wurtzite-structure (B4) CoO(0001) with 5.7 bridging OH per nm², standing in for the native oxide of cobalt, reaction MoCl5 → MoCl4* + Cl* at a full inhibitor layer of butanethiol (bound by BuSH + OH* → C4H9S* + H2O; 5.7 per nm²), surface cell area 1.40 nm², p = 10 Pa; transition-state theory on optB88-vdW//r²SCAN+rVV10 (remark: not checked against measurements; a higher saddle may lie on the way; a surface atom is drawn up, over an unknown barrier; from a constrained structure, not a true saddle; its electronic state is in doubt; other bonds change too; the product can fall back, so it assumes a further step that takes 1 s; the top may be a constrained point on the way into the layer; this method nearly closes the oxide's gap; with estimated vibrations); log10 of the net rate per site in s⁻¹, ignoring competing reactions (250 °C) -16.1; log10 of the net rate per site in s⁻¹, ignoring competing reactions (400 °C) -12.6; log10 of the net rate per site in s⁻¹, ignoring competing reactions (550 °C) -11.0
Ta2N (P-31m), chlorine interstitial defect, another low-lying interstitial site, chlorine adjacent to 6 tantalum and 8 nitrogen atoms, 2.16 Å from the nearest tantalum position in the perfect crystal; r²SCAN+rVV10 on rescaled r²SCAN geometries (remark: not checked against measurements; the lowest interstitial has a host atom off its site, which may take a high barrier to reach); relative energy (above r2SCAN's most stable site, which has Cl next to 6 Ta and 1 N, host N displaced off the lattice sites; without zero-point energy) 0.01 eV
InGaZnO4 (amorphous), Zn atom (neighbours O at 1.86, 2.07 and 2.10 Å; H at 1.59 Å; nearest metal Ga at 2.72 Å; 1.59 Å from the defect) at interstitial H (charge -1; as H on metal; nearest metals Zn at 1.6 Å, Zn at 1.7 Å, Ga at 2.5 Å, Ga at 2.8 Å and In at 3.5 Å); r²SCAN ΔSCF (remark: not checked against measurements; a learned potential made the glass; usually not the lowest form at this charge; includes a lasting rearrangement of the glass; without the cell's charged background, about 0.2 eV higher per unit of positive charge); core-level Zn 2p binding-energy shift (relative to its element's mean in the defect-free film) 0.52 eV
amorphous ternary oxide containing gallium and zinc in a mole ratio of 2 to 1, O atom (bonded to 3 Ga; 2.78 Å from the defect) at an O vacancy holding two H (charge 0; as two H on metals; the missing O was bonded to 3 Ga; nearest metals Ga at 1.9 Å, Ga at 2.0 Å, Ga at 2.4 Å, Ga at 3.3 Å and Ga at 3.4 Å); HSE06 on r²SCAN geometries (remark: such values missed their lab check; a learned potential made the glass); quadrupole coupling C_Q of ¹⁷O 6.02 MHz
gas-phase dissociative ionization e⁻ + GaMe2(hfac) → GaMe(hfac) + CH3⁺ + 2 e⁻, hfac: hexafluoroacetylacetonato; PBE0-D3(BJ)//ωB97X-D3(BJ) (remark: not checked against measurements); thermochemical threshold energy at 0 K 12.85 eV
Al(CH3)2F* on Mo(110); rev-vdW-DF2 (remark: this method missed its lab check; a pose with a barely broken bond is lower; some starts fell apart, so it may be short-lived); adsorption energy (negative if bound) -1.75 eV; formation energy (against Al(s), CH4(g), HF(g) and H2(g)) -1.84 eV
reaction Ru(Me-amd)2(CO)2(g) + 7/2 CH3OH(g) → Ru(s) + 11/2 CO(g) + 2 N2(g) + 8 CH4(g), Me-amd: N,N'-dimethylacetamidinate; ωB97M-V with measured sublimation enthalpies (remark: this method missed its lab check); reaction enthalpy at 298 K -2.53 eV
intermediate in the aqueous cleavage of the Si-O bond of Si(CH3)-O at a corner of the cage Si4O6, whose other corners bear H (a cluster model of a low-k organosilicate) by OH⁻, 3 further explicit waters, etchant at 1 mol/L, associative path; at this point: adduct; B3LYP-D4/C-PCM; Si-O distance (bond to the leaving group) 1.953 Å
an extra Cd atom in hydrogenated amorphous silicon nitride (SiN:H) with 20% H, Fermi level at mid-gap; r2SCAN meta-GGA (remark: not checked against measurements; the glass is a bond-switching model; no lower charge was tried); most stable charge state 0.00 e
substitutional Pt on one Al site 2.8 Å below the Al-terminated RuAl(100) surface; BEEF-vdW on rescaled rev-vdW-DF2 geometries (remark: the same calculation in rev-vdW-DF2 missed its lab check on pure metals); substitution energy (Pt taken from solid Pt, Al returned to solid Al) 1.72 eV; segregation energy (from the like site 5.8 Å deep, negative if this site is favored) -0.21 eV
the gas-phase dissociative ionization e⁻ + Zr(OMe)4(OH2) → Zr(OMe)3(OH2) + OCH3⁺ (rearranged) + 2 e⁻; B2GP-PLYP-D3(BJ)//ωB97X-D3(BJ) (remark: not checked against measurements); thermochemical threshold energy at 0 K 12.11 eV
In-Ga-Zn oxide (amorphous, 5:1:6 metal atomic ratio), O atom (neighbours Zn at 1.96 Å (which has 4 O), Zn at 1.99 Å (4 O), In at 2.05 Å (5 O); 3.53 Å from the defect) at an O vacancy (charge 0; the missing O was bonded to 2 In and 1 Ga; nearest metals Ga at 1.5 Å, In at 1.8 Å, Zn at 3.2 Å, In at 3.3 Å and Zn at 3.4 Å); r2SCAN meta-GGA (remark: such values missed their lab check; a learned potential made the glass; includes a lasting rearrangement of the glass; the sign means little, as η is near 1); quadrupole coupling C_Q of ¹⁷O -3.91 MHz; field-gradient asymmetry η 0.94
breakup of the free negative ion IrO2Cl⁻ into IrO2⁻ and Cl fragments; ωB97M-V//ωB97X-D3(BJ) (remark: not checked against measurements); dissociation energy at 0 K 2.60 eV
gas-phase dissociative electron attachment e⁻ + SH(NMe2) → S(NMe2)⁻ + H; r²SCAN-D4//ωB97X-D3(BJ) (remark: not checked against measurements); thermochemical threshold energy at 0 K 1.71 eV
gaseous SnH2Cl⁻, singlet, anion of: chlorodihydridotin; ωB97X-D3(BJ); Hirshfeld charge on the Sn atom -0.18 e; Hirshfeld charge on each H atom -0.19 e; Hirshfeld charge on the Cl atom -0.45 e
HCOO(ads) → HCO(ads) + O(ads) on the Ni(111) surface; RPBE//rev-vdW-DF2 (remark: not checked against measurements); reaction energy (each species adsorbed separately) 0.59 eV